In₂Au₂Ag₂Ba₃ (Cm)
functional: TM
density of states N(E) averaged over approximately EF ± 0.4 eV: 0.668 states/eV per atom

TiCoSi (P4/nmm), neutral Ti vacancy, 24-atom cell
functional: LDA
remark: doubtful: the average over energy may be far from the value at the Fermi level itself, and can even change the other way
density of states N(E) averaged over approximately EF ± 0.4 eV: 0.804 states/eV per atom

BiPd₄As₃ (Imm2), (100)-oriented surface, film 9.7 angstroms in thickness
functional: PBEsol
electron work function: 4.72 eV

cotunnite-type CaF₂, Ga_{Ca} defect, 1/8 substitution
functional: LDA
total magnetic moment per cell: 1 μ_B
maximum atom-resolved spin moment: 0.550 μ_B